Calculated properties

## V₂SrO₆ (space group No. 12)
SCAN0 results
calculated Eg^dir: 5.513 eV